Computed values

At the r2SCAN level, orthorhombic GaAl₂AsSb₂ (Imm2, no. 44) shows a mean electron mass of 0.17 m_e.
According to PBE+D3(BJ), trigonal CuBiSbCl (P3m1, no. 156) has a mean electron mass of 0.31 m_e.
According to PBE, tetragonal Sr₂HfSnO₆ (I4/m, no. 87) has a mean electron mass of 0.38 m_e.
According to r2SCAN, BaTeF6 (Fdd2) (+2% uniaxial strain along [010]) (remark: doubtful) has a mean electron mass of 3.92 m_e.
At the PBE+D3(BJ) level, tetragonal ordered Li₃SeCl₀.₅I₀.₅ (P4/mmm, no. 123) (remark: doubtful) shows a mean electron mass of 0.37 m_e.
According to PBEsol, rhombohedral LaScB₂S₆ (R3̄, no. 148) has a mean electron mass of 0.97 m_e.
At the LDA level, monoclinic LuYSi₂O₇ (C2/c, no. 15) shows a mean electron mass of 0.49 m_e.
At the PBEsol level, cubic Tl₃BiF₆ (Fm3̄m, no. 225) shows a mean electron mass of 0.82 m_e.
According to r2SCAN, monoclinic Mg₂PbGeO₄ (Cm, no. 8) has a mean electron mass of 0.47 m_e.
According to PBEsol, a sheet of tin diselenide has a mean electron mass of 0.31 m_e.
According to optB88-vdW, trigonal ordered W₀.₅Mo₀.₅SeTe (P3m1, no. 156) (+2.25% shear deformation between [112̄0] and [0001]) (remark: doubtful: the differences between the cells may be largely numerical noise or rounding) has a mean electron mass of 0.61 m_e.
According to GLLB-SC, SnZnTe2 (R3m) has a mean electron mass of 0.33 m_e.
At the PBE level, trigonal Ga₃PAs₂ (P3m1, no. 156) shows a mean electron mass of 0.03 m_e.
At the PBE level, cubic double perovskite Sr₂GaSbO₆ shows a mean electron mass of 0.17 m_e.
At the PBEsol level, a sheet of ordered W₀.₅Mo₀.₅SSe (biaxial strain ε∥ = +2.25%) shows a mean electron mass of 0.37 m_e.
At the LDA level, orthorhombic PbGeSSe (Pmc2₁, no. 26) (-0.5% biaxial strain parallel to (010)) (remark: doubtful) shows a mean electron mass of 0.21 m_e.
At the PBEsol level, monoclinic NbVO₅ (Cm, no. 8) (+0.8% biaxial strain parallel to (001)) shows a mean electron mass of 1.14 m_e.
At the mBJ level, Si3GeAs4SeO (P1) shows a mean electron mass of 0.49 m_e.
At the RPBE level, cubic double perovskite MgSr₂TeO₆ shows a mean electron mass of 0.39 m_e.
At the PBE+D3(BJ) level, tetragonal MgCu₂SnS₄ (I4̄, no. 82) (uniaxially strained by +0.75% along [001]) shows a mean electron mass of 0.13 m_e.
In the lab, C (diamond, Fd-3m) shows an electron mass of 0.386 m_e (single crystal, conductivity, time-resolved cyclotron resonance). At the SCC-DFTB (tight binding) level, BC8 carbon shows a mean electron mass of 0.54 m_e.
At the revTPSS level, rhombohedral ordered Cd₀.₇₅Zn₀.₂₅S₀.₇₅Se₀.₂₅ (R3m, no. 160) shows a mean electron mass of 0.13 m_e.
At the r2SCAN level, cubic perovskite YAlO3 (Pm-3m) shows a mean electron mass of 0.47 m_e.
At the PBE level, monoclinic LaYTa₂O₈ (P2, no. 3) (+1.5% shear deformation between [010] and [100]) shows a mean electron mass of 1.83 m_e.
According to GFN1-xTB (tight binding), trigonal GeSi₅ (P3m1, no. 156) (+2% biaxial strain parallel to (0001)) has a mean electron mass of 0.32 m_e.
According to PBE+D3, orthorhombic LiH₂OCl (Cmcm, no. 63) (under biaxial strain of +1.5% in the (100) plane, other dimensions fixed) has a mean electron mass of 0.48 m_e.
According to AM05, CdZn5O6 (Cm) (+1.6% biaxial strain in the (100) plane) has a mean electron mass of 0.12 m_e.
According to PBEsol, rhombohedral ordered Mg₁.₅Zn₀.₅SiO₄ (R3̄m, no. 166) has a mean electron mass of 0.35 m_e.
At the PBEsol level, rhombohedral YSc₂GaN₄ (R3m, no. 160) shows a mean electron mass of 0.32 m_e.
At the PBE level, PdP2 (C2/c) shows a mean electron mass of 0.17 m_e.
At the PBE level, cubic lead zirconate (Pm3̄m, no. 221) shows a mean electron mass of 0.28 m_e.
According to SCAN, cubic titanium orthosilicate (F4̄3m, no. 216) has a mean electron mass of 3.92 m_e.